Within r2SCAN, Hf6CuBi2 (P-62m) is found to have a hafnium 5d occupation number per atom of 3.1, a Hf 5d-band center vs. E_F (occupied states) of -1.81 eV, a copper 3d occupation number per atom of 9.5, a Cu 3d-band center vs. E_F (occupied states) of -3.91 eV, a bismuth 6s occupation number per atom of 1.5 and a Bi 6s-band center vs. E_F (occupied states) of -12.09 eV.